yttrium oxybromide in #166, using the YOCl cell parameters / PET-OMAD-S+D3(BJ) (machine-learned potential) / polycrystalline shear modulus in the Voigt-Reuss-Hill approximation 41.74 GPa / Hill Young's modulus EH 109.3 GPa / elastic constant C11 161.2 GPa / elastic constant C12 78.08 GPa / elastic constant C13 60.79 GPa / elastic constant C33 141.0 GPa